Computed values

Task: estimate the r²SCAN+rVV10 result for CaIn2SnTe4 in P2/m.
Answer: L* (CIELAB colour) 75, a* 1, CIELAB yellow-blue coordinate b* 2 and C* (CIELAB color) 2